We ran DFT (PBE) on MnTe (manganese monotelluride) (space group P63/mmc) (applied [0001]–[1-100] shear of +2.25%) (remark: doubtful) and found that its density of electronic states g(E) within roughly 0.2 eV on either side of the Fermi level is 0.307 states/eV per atom.
We ran DFT (PBEsol) on MnFePd6 (space group P4/mmm) and found that its density of electronic states g(E) within roughly 0.2 eV on either side of the Fermi level is 0.724 states/eV per atom, its spin polarization ratio near the Fermi energy is -10.72 % and its highest spin moment of any atom is 3.717 μB.
We ran DFT (PBEsol) on ordered W0.25Mo0.75 (space group P4/mmm) and found that its density of electronic states g(E) within roughly 0.2 eV on either side of the Fermi level is 0.545 states/eV per atom, its isotropically averaged Drude plasma energy is 7.922 eV, its ωp (basal plane) is 7.985 eV, its Drude ħω_p (c-axis component) is 7.795 eV, its ρ0λ averaged over transport directions is 6.677 10⁻¹⁶ Ω m² and its basal-plane ρλ is 6.595 10⁻¹⁶ Ω m².
When Ni4AlAs3 (space group P-6m2) ([0001] axis strained uniaxially by -1.5%) is calculated with DFT (PBE), the density of electronic states g(E) within roughly 0.2 eV on either side of the Fermi level is 0.535 states/eV per atom.
When a free-standing 2D crystal of NbSeTe (lattice fixed to that of ReSeTe) is calculated with DFT (PBEsol), the density of electronic states g(E) within roughly 0.2 eV on either side of the Fermi level is 0.683 states/eV per atom.
We ran DFT (PBEsol) on Fe (elemental iron) (space group Fm-3m) ((110)-plane biaxial strain: +3%) and found that its density of electronic states g(E) within roughly 0.2 eV on either side of the Fermi level is 1.664 states/eV per atom, its mean Fermi velocity ⟨vF⟩ is 3.643 10⁵ m/s, its spin polarization ratio near the Fermi energy is 3.83 % and its highest spin moment of any atom is 0.858 μB. Measurements on unstrained Fe (γ (fcc), Fm-3m) find an ordered moment of 0.7 μB (for Fe, approximate, metastable γ-Fe at low temperature).
We ran PBE+D3(BJ) on hcp zinc metal (space group P63/mmc) and found that its density of electronic states g(E) within roughly 0.2 eV on either side of the Fermi level is 0.187 states/eV per atom and its mean Fermi velocity ⟨vF⟩ is 14.90 10⁵ m/s.
When Pt3SSe5 (space group P3m1) ((0001)-plane biaxial strain: +3%) is calculated with DFT-LDA, the density of electronic states g(E) within roughly 0.2 eV on either side of the Fermi level is 0.229 states/eV per atom.